crystal; symmetry; method; density of states at the Fermi level [per eV per atom]
Al3PtZr3Ge2; P-62m, hexagonal; r²SCAN; 0.63